the learned potential PET-MAD gives RbNa3SnO3 (P21) a MLIP-only relaxed energy of the most stable alternative structure found minus that of the crystal of -9 meV per atom.